Simulation summary

Q: What does DFT-LDA give for Cd3Hg2ZnSe6 in P3m1?
A: The formation energy is -0.41 eV per atom.

Task: estimate the DFT (PBEsol) result for UPAs in P4/nmm, No. 129.
Answer: a-axis lattice constant 3.813 angstrom, c lattice constant 7.803 angstrom, crystallographic density D_x 10.07 g/cm3 and ⟨d_NN⟩ 2.717 angstrom

Q: What does MGGAC give for C₁₄H₈S₂ in P2₁/c, No. 14 (at 2 GPa)?
A: The direction-averaged hole mass m_h (harmonic mean) is 2.076 m_e.

Q: What does TPSS give for In₄CO₄ in Cmc2₁, No. 36?
A: The atomic volume is 19.2 Å3/atom.